DFT results

Calculations on Pd$_{3}$Ag-coated palladium (111) at 50 °C under a strain of −2% with VASP (RPBE) yield a d-band center of -1.59 eV, a lowest second-layer exchange energy of 0.20 eV, a CO adsorption energy E$_{ads}$ of -1.62 eV and a Θ_CO of 0.50 ML.
With RPBE, we obtain for Rh/Ru(0001) (ε = +1.5%, T = 220 °C) a d-band center of -1.78 eV, a lowest second-layer exchange energy of 0.45 eV and a CO adsorption energy E$_{ads}$ of -1.54 eV.
With VASP (RPBE), we obtain for Pt–Pd–Pt(111) a d-band center of -1.90 eV, a lowest second-layer exchange energy of 0.03 eV and an oxygen reduction reaction (ORR) overpotential of 0.603 V.
With our DFT code (PBE), we obtain for Au/Pd/Ir(111) under +2% strain a d-band center of -3.52 eV, a lowest second-layer exchange energy of 0.49 eV, a residual of OH from the linear scaling relationship (LSR) of 0.13 eV and an oxygen reduction reaction (ORR) overpotential of 0.800 V.
Calculations on Rh$_{3}$Ni/Rh(111) (ε = +1%) with our DFT code (PBE) yield a d-band center of -1.83 eV, a lowest second-layer exchange energy of -0.11 eV, a residual of OH from the linear scaling relationship (LSR) of -0.03 eV and an oxygen reduction reaction (ORR) overpotential of 1.45 V.
Calculations on the Pt overlayer on Ru(0001) (+2% applied strain) with our DFT code (PBE) yield a d-band center of -2.58 eV, a lowest second-layer exchange energy of 0.78 eV, a residual of OH from the linear scaling relationship (LSR) of 0.00 eV and an oxygen reduction reaction (ORR) overpotential of 0.745 V.
With our DFT code (PBE), we obtain for Ir$_{3}$Cu-coated iridium (111) at 180 °C under a strain of −0.3% a d-band center of -2.15 eV, a lowest second-layer exchange energy of -0.32 eV, a C–O stretching frequency of atop CO of 2039 cm-1 and a Θ_CO of 0.73 ML.
Calculations on Pd$_{3}$Au/Pd(111) at 200 °C with our DFT code (PBE) yield a d-band center of -1.80 eV, a lowest second-layer exchange energy of 0.38 eV, a metal–CO stretching wavenumber at the top site of 448 cm-1 and a desorption temperature of 564 K.
Calculations on Rh$_{3}$Ag/Ir(111) (ε = −1%) with our DFT code (PBE) yield a d-band center of -1.88 eV, a lowest second-layer exchange energy of 0.19 eV, a residual of OH from the linear scaling relationship (LSR) of 0.03 eV and an oxygen reduction reaction (ORR) overpotential of 1.38 V.
With our DFT code (PBE), we obtain for Rh$_{3}$In-coated rhodium (111) at 220 °C under a strain of −2% a d-band center of -1.93 eV, a lowest second-layer exchange energy of 1.04 eV, a CO adsorption energy E$_{ads}$ of -1.64 eV, a C–O stretching frequency of atop CO of 2014 cm-1 and a Θ_CO of 0.50 ML.
With VASP (RPBE), we obtain for Pt$_{3}$Sn-coated platinum (111) at 160 °C under a strain of +1.5% a d-band center of -2.04 eV, a lowest second-layer exchange energy of 0.23 eV, a metal–CO stretching wavenumber at the top site of 493 cm-1, a desorption temperature of 368 K and a Θ_CO of 0.26 ML.
Calculations on Pd(111) at −2% strain, 180 °C with our DFT code (PBE) yield a d-band center of -1.89 eV, a lowest second-layer exchange energy of 0.00 eV, a metal–CO stretching wavenumber at the top site of 456 cm-1 and a C–O stretching frequency of atop CO of 2062 cm-1.
Calculations on Rh$_{3}$Pt/Rh(111) at 170 °C with VASP (RPBE) yield a d-band center of -1.76 eV, a lowest second-layer exchange energy of 0.38 eV, a C–O stretching frequency of atop CO of 2044 cm-1, a desorption temperature of 435 K and a Θ_CO of 0.38 ML.
With VASP (RPBE), we obtain for Pt/Pd/Ir(111) under −1.5% strain a d-band center of -2.17 eV, a lowest second-layer exchange energy of 0.06 eV, a residual of OH from the linear scaling relationship (LSR) of 0.26 eV and an oxygen reduction reaction (ORR) overpotential of 0.386 V.
Calculations on Cu3Rh/Rh(111) at −1% strain with our DFT code (PBE) yield a d-band center of -2.14 eV, a lowest second-layer exchange energy of 0.25 eV, an oxygen reduction reaction (ORR) overpotential of 1.47 V and an overpotential for H₂ evolution of 0.36 V.
With VASP (RPBE), we obtain for Au$_{3}$Pd/Os(0001) at 0 °C a d-band center of -3.50 eV, a lowest second-layer exchange energy of 1.57 eV, a CO adsorption energy E$_{ads}$ of -0.612 eV, a metal–CO stretching wavenumber at the top site of 377 cm-1 and a Θ_CO of 0.028 ML.